Computed values

## beta-Ga2O3 (C2/m, #12), vacant gallium site next to a beryllium-for-gallium substitution, charge -1, spin 1/2, on the Ga site with 4 O at a mean 1.84 Å and the Ga site with 6 O at a mean 2.00 Å, about C1 symmetry, nucleus: Ga with 5 O at 1.87 to 1.99 Å, part of the defect, 3.3 Å from the atom with the most spin
PBEsol on HSE06 geometries results
remark: this charge is never the stable one; the ground state is unsure; the sign means little, as η is near 1
CQ(⁶⁹Ga): 29.3 MHz

## wurtzite GaN (P63mc), Mn on Ga's site next to a vacancy of N, charge 0, spin 5/2, about Cs symmetry, nucleus: Ga with 4 N at 1.92 to 1.96 Å, 3.29 Å from the atom with the most spin, mean of 2 alike
hybrid DFT (HSE06) results
CQ(⁶⁹Ga): -7.96 MHz
electric field gradient asymmetry parameter: 0.26
Voronoi atomic spin population ρ: 0.007 electrons
integrated s spin density inside the atomic PAW sphere: 0.003 electrons
p-orbital spin population in the atom's PAW sphere: 0.003 electrons
d-orbital spin population in the atom's PAW sphere: 0.002 electrons